Calculations on wurtzite-structure GaN containing 8.33 at.% magnesium and 8.33 at.% silicon relative to total cations ((0001) film, equibiaxial strain 0%, one SQS realization (Ga40Mg4Si4N48), lowest unconstrained path found for polarization switching in 48 f.u.) with PBEsol (remark: not checked against measurements) yield a polarization switching barrier of 101.1 meV per formula unit. Calculations on the reaction Ru(EtCp)(dmpd)* → Ru(CH3C(CH)CHC(CH2)CH3)(EtCp)* + H* on Ru(0001) precovered with 7.5 CO per nm² (1.59 nm² cell, dmpd: 2,4-dimethylpentadienyl) with harmonic transition-state theory on optB88-vdW//rev-vdW-DF2 (remark: the same calculation in rev-vdW-DF2 missed its lab check on clean surfaces' barriers; may be too fast, as any rise to the separated fragments isn't counted) yield a log10 of the forward rate coefficient in s⁻¹ at 200 °C of 8.3, a log10 of the forward rate coefficient in s⁻¹ at 300 °C of 9.1 and a log10 of the forward rate coefficient in s⁻¹ at 400 °C of 9.8. Calculations on a tantalum interstitial in ordered Ga0.25Al0.75P in P-43m (chemically ordered alloy) with DD-RSH-CAM yield a nearest-neighbour Ta–P distance, charge state +3 of 2.63 Å, a nearest-neighbour Ta–Ga distance, charge state +2 of 2.61 Å, a nearest-neighbour Ta–Ga distance, charge state +1 of 2.52 Å, a nearest-neighbour Ta–Ga distance, charge state 0 of 2.51 Å and a nearest-neighbour Ta–Ga distance, charge state -1 of 2.50 Å. With rev-vdW-DF2, we obtain for the reaction CHNH2* → CNH2* + H* on Al-terminated NiAl(100) (remark: this method missed its lab check) an activation energy from the adsorbed reactant of 1.39 eV. With RPBE ΔSCF on r2SCAN+rVV10 geometries, we obtain for a surface W atom (bonded to 10 W, and to In of the adsorbate; level with the adsorbate-free surface's top heavy atom; one of 3 alike) beside reacted InCl3 (split into In (on W) and 3 × Cl (on W)) on bare W(110) (coverage 0.88 per nm²) (remark: its lab check passed, but had no case like this; other products may be lower) an E_B(W 4f7/2) (E_F = 0, calibrated to one experimental line) of 31.02 eV and a W 4f7/2 core-level shift with respect to the substrate line of -0.37 eV. With ωB97M-V//ωB97X-D3(BJ), we obtain for the gas-phase dissociative electron attachment e⁻ + AsH2(hmds) → AsH(hmds)⁻ + H (hmds: bis(trimethylsilyl)amido) (remark: not checked against measurements) a thermochemical onset at 0 K of 1.50 eV. Calculations on the fifth intermediate in the aqueous cleavage of the Si-N bond of Si(NH2)2(OH)-NHSiH3 (a cluster model of silicon nitride) by H3PO4 (6 further explicit waters, etchant at 1 mol/L, associative path; at this point: adduct) with ωB97M-V/SMD//B3LYP-D4 yield a WBI of the Si–N bond to the leaving group of 0.46, a q_IAO(central Si) of 1.76 e and an IAO partial charge of the leaving nitrogen atom of -0.94 e. With LAK on r2SCAN geometries, we obtain for an O atom (bonded to 1 Ga and 3 Zn at 1.93 to 2.07 Å) in amorphous oxide of Ga and Zn in the atomic ratio 1:5 (quenched, defect-free, sample ID 6) (remark: such values missed their lab check; a learned potential made the glass) a ¹⁷O quadrupole coupling C_Q (eQV_zz/h) of 2.25 MHz. Calculations on the etch step (*N)3SiF + HF(g) → (*N)2SiF2 + *NH (HF breaking the Si-N back bond, with a neighbouring group of the surface as the proton's relay) on amorphous Si3N4 with 4.3 NH2 and 4.3 NH per nm² (at the Si that starts bonded to F at 1.61, N at 1.74, N at 1.74 and N at 1.75 Å, whose 1.74 Å bond breaks, 1.16 nm² cell) with r2SCAN+rVV10 (remark: this method missed its lab check on barriers; a higher saddle may lie on the way; its edge-sharing tetrahedra may be unusually reactive; one patch of a glass that a learned potential made; one site of one small amorphous model; the saddle covers only a later part of the step; the saddle covers only part of the step; the surface is metastable, as it has a lower form) yield a reverse activation barrier of 2.26 eV. With HSE06 (relaxed in HSE06), we obtain for a-In-Ga-Zn-O (In:Ga:Zn = 2:1:2) containing an O_i defect (at a site where it rests at charge 0 as a peroxide ion, with O bonded to Zn at 1.99 Å, Zn at 2.05 Å, and O bonded to Ga at 2.10 Å, In at 2.24 Å, Zn at 2.25 Å, Fermi level at the conduction band minimum, against ½O2) (remark: a learned potential made the glass; not checked against measurements, and a related check on crystals missed; one site in one model) an E_form, charge state -2 of -0.91 eV. With rev-vdW-DF2, we obtain for the reaction Al(N(CH3)2)Cl* → Al(N(CH3)2)* + Cl* on Al/Cu-terminated θ-CuAl2(101) (remark: this method puts whole depositions too far uphill) a reaction energy for separately adsorbed reactants and products of 0.24 eV. With PBEsol, we obtain for randomly distributed substitutional Cu on Ni sites in nickel monosilicide (NiSi) in Pnma (Ni-site fraction 24%, overall site fraction 12.0/100) (remark: a cell changed shape, which a film might not allow) an RMS atomic displacement from lattice sites of 0.06 Å and a maximum principal strain across cells, referenced to the volume-matched perfect crystal, with an uncertainty of up to 2 percentage points of 3.4 %. Calculations on Ge-Ge bond cleavage by F⁻ in the germanium cluster model GeH2(GeH3)-GeH3 in water (4 extra explicit H2O, [etchant] = 1 M, direct route, no adduct) with PBE0-D3(BJ)/SMD//B3LYP-D4 (remark: this method missed its lab check) yield a Gibbs energy change ΔG for forming the prereaction complex from the separated reactants at 25 °C of 20.5 kJ mol⁻¹, a Gibbs energy of the first intermediate relative to the separated reactants, with the bond broken and a new group on the center, 25 °C of 136.8 kJ mol⁻¹, a free energy of intermediate 2, with the bond cleaved and a new group on the centre, relative to the isolated reactants at 25 °C of 143.7 kJ mol⁻¹, a ΔG(separated reactants → H-transfer TS3) at 25 °C of 159.4 kJ mol⁻¹ and a Gibbs energy ΔG of the post-reactive complex relative to the reactants at infinite separation (25 °C) of 73.9 kJ mol⁻¹. With r2SCAN, we obtain for a technetium-for-magnesium substitution in rocksalt magnesia (spin state with total moment 3 μB for defect charge +2 and 2 μB for defect charge +1) (remark: from an extrapolated curve; such barriers missed their lab check, and real ones can be far lower) a ΔE_b for electron capture, q = +2 (classical, from potential energy curves along the configuration coordinate) of 1.19 eV. With PBE0-D3(BJ)/SMD//B3LYP-D4 with 12 explicit outer waters, we obtain for the displacement of 2 H2O from [Hf(OH)2(H2O)6]²⁺(aq) by C6H6O2(aq) to form [Hf(C6H4O2)(H2O)6]²⁺(aq) (ligand, in any protonation state: catecholate) (remark: not checked against measurements, and ωB97M-V/SMD's mean absolute error on binding constants is 2.5 log units) a decadic logarithm of K_eq at 25 °C of 7.0. With r2SCAN on r2SCAN+rVV10 geometries, we obtain for a surface O atom (bonded to H and 2 La; accepting an H bond from O; 0.2 Å above the adsorbate-free surface's top heavy atom) beside intact adsorbed HCOOH on hydroxylated hexagonal La2O3(0001) (10.0 OH/nm²) (adsorbate coverage of 0.83 per nm²) (remark: one of several forms of this termination; the surface is metastable, as it has a lower form; at best metastable, as a reacted form is lower; a bond of the surface opens) a ground-state q_Bader(O) of -1.35 e. With rev-vdW-DF2, we obtain for TiI4* on Al-terminated Al3Ti(110) precovered by CH3CH(CH2)CH3* at 3.6 nm⁻² (slab area 1.4 × 10⁻¹⁴ cm² per cell) (remark: this method missed its lab check on clean surfaces; it may split as it lands) a binding energy to the surface (negative if bound) of -0.80 eV. With r2SCAN+rVV10, we obtain for polar orthorhombic (Pca21) ZrO2 with La on 6.25% of the cation sites and F on 3.12% of the anion sites (stress-free, one quasi-random Zr30La2O62F2 cell, uniform polarization reversal with oxygen crossing the cation planes, through Pbcm) (remark: not checked against measurements) a polarization switching barrier of 133.4 meV per formula unit, an energy difference between the reversed and initial states at fixed dopant positions of 5.5 meV per formula unit and a spontaneous polarisation along c, taken as half the switched charge of 66.4 μC/cm². With PBEsol ΔSCF on r2SCAN+rVV10 geometries, we obtain for a Si atom (bonded to 3 O and C) of intact adsorbed Si(nPr)(OMe)3 on bare Mo(110) surface (adsorbate coverage of 0.65 per nm²) (remark: its lab check passed, but had no case like this; at best metastable, as a reacted form is lower) an E_B(Si 2p3/2) (E_F = 0, calibrated to one experimental line) of 103.04 eV. With r2SCAN on HSE06 geometries, we obtain for the phosphorus–iron complex (P_N–Fe_Ga) in wurtzite gallium(III) nitride (charge 0, spin 5/2, about C3v symmetry, nucleus: Ga with 4 N at 1.94 to 1.96 Å, 3.22 Å from the atom with the most spin, mean of 6 alike) a ⁶⁹Ga quadrupole coupling constant of 4.58 MHz and a site spin magnetisation (Voronoi-cell integration) of 0.010 electrons. Calculations on the hydrogen–tin complex (H_i–Sn_Hf) in monoclinic hafnium dioxide (M_tot = 1 μ_B at q = 0, M_tot = 0 μ_B at q = -1, metastable state at q = 0) with DD-r2SCAN (remark: one charge is never the lowest (negative U); it has rearranged away from the named sites; one vibration describes it poorly; such barriers missed their lab check, and real ones can be far lower) yield a ΔE_b for electron capture, q = 0 (classical, from potential energy curves along the configuration coordinate) of 0.51 eV and an electron capture barrier from Marcus theory (initial charge state 0) of 0.34 eV. With transition-state theory on PBEsol, we obtain for an isolated Nb adatom on Pd(100) (remark: the same calculation in r2SCAN+rVV10 missed its lab check on barriers; the adatom is metastable, as it's lower once it enters or rearranges the surface; the prefactor is assumed, and may be tenfold off) a per-path rate constant for adatom exchange with a surface atom at 25 °C of 2e+07 s⁻¹, a per-path rate constant for adatom exchange with a surface atom at 100 °C of 2.3e+08 s⁻¹, a per-path rate constant for adatom exchange with a surface atom at 250 °C of 3.8e+09 s⁻¹ and a per-path rate constant for adatom exchange with a surface atom at 400 °C of 1.8e+10 s⁻¹. With r2SCAN+rVV10, we obtain for one He atom in Si40O70 model of amorphous SiOₓ with x = 1.75 (at one cell's bottleneck, in a ring of 7 Si and 6 O atoms, centred 2.45 Å from the nearest atom of the undisturbed glass, closest contact He to O 2.52 Å, at the transition state) (remark: the glass is a bond-switching model) a Bader charge on He of -0.01 e, a max. glass-atom displacement of 0.07 Å and a glass strain energy of 0.01 eV. Calculations on initially unpassivated cobalt (0001) surface with hydrogen adsorbed to an areal density of 1.6 atoms/nm² (periodic surface cell, 0.63 nm² in area) with r2SCAN+rVV10 (remark: from a provisional projection) yield a back-bond strength as mean ICOHP before modification, Co–Co bonds that stay intact at surface Co bonding to 1 added H of -1.26 eV and a mean ICOHP per intact Co–Co back bond in the modified surface, surface Co carrying 1 added H of -1.17 eV.